Computed values

Within TASK, near-interface N_O in an a-Al2O3/a-InGaZnO4 stack (interface 2, depth 0.6 Å into a-InGaZnO4, CN(Al) = 1, CN(Ga) = 1, CN(In) = 1) (remark: one site in one model; shallow levels aren't counted; includes a wider rearrangement of the stack; a more oxidized form may be more stable; its depth differs with its charge) is found to have a stable charge state at the a-InGaZnO4 VBM of 5 e and a stable charge q with the Fermi energy at the amorphous InGaZnO4 conduction-band edge of -1 e.
Within DFT-r2SCAN, interstitial O atom in the vicinity of the a-HfO2/a-InGaZnO4 interface (position 3.8 Å into a-HfO2 from interface 1, 3 Hf nearest neighbours at charge +2, 1 Ga + 2 Hf + 1 In nearest neighbours at charge -2) (remark: one site in one model; shallow levels aren't counted; a charge that is stable in HSE06 wasn't tried in r2SCAN; the defect moves or rebonds away from this site; its depth differs with its charge) is found to have a stable charge state at the a-InGaZnO4 VBM of 0.00 e and a stable charge q with the Fermi energy at the amorphous InGaZnO4 conduction-band edge of -2 e.
near-interface Ga_Si in an a-SiO2/a-InGaZnO4 stack (4-coordinated site (all O) in amorphous SiO2, 1.0 Å away from interface 2) was studied in TASK (remark: one site in one model; shallow levels aren't counted), where its stable charge state at the a-InGaZnO4 VBM equals 1 e and its stable charge q with the Fermi energy at the amorphous InGaZnO4 conduction-band edge equals -1 e.